First-principles data

With ωB97X-D3(BJ), we obtain for the transition state of the gas-phase ligand exchange TaH3Cp2 + SiH2Cl2 → TaH2Cp2Cl + SiH3Cl (singlet path) a modulus of the imaginary frequency ω‡ of 103 cm^-1, a r_Ta–Si (extra reactant–reactant bond) of 3.40 Å, a Mayer bond order (MBO) of the additional Ta–Si bond linking the reactants of 0.13 and a Hirshfeld fragment charge (first reactant) of 0.38 e.